O₄SiSn (#65), ε_biax = +1% in the (001) plane | SCAN | calculated electronic band gap: 2.68 eV